DFT results

At the r2SCAN Berry phase and orbital centroids level, the C_B(-1,0) C_B(1,1) C_N(0,0) C_N(1,0) O_N(0,-1) Be_B(0,-1) defect complex in hBN under (−1, −1)% strain shows a Stark-effect dipole moment change of 12.2 D.